Simulation summary

* hcp elemental lithium(0001) slab (P6_3/mmc), 12.7 Å thick: RPBE work function 2.65 eV; vs measured: Li (phase not stated): work function = 2.9 eV (relatively uncertain value, field emission)
* Bi4Sb2Te4S5, isolated sheet: HSEsol ionization energy 5.76 eV